Calculated properties

Compound	Space group	System	Method	Average Mössbauer isomer shift (IS) referenced to CaSnO3 or SnO2 [mm/s]
tetragonal Cr-Pd-Sn compound CrPd15Sn4	P4/mmm, no. 123	119Sn Mössbauer spectroscopy	r²SCAN	1.69
tetragonal Yb-Ni-Sn compound Yb7Ni4Sn13	P4/m, no. 83	119Sn Mössbauer spectroscopy	r²SCAN	1.98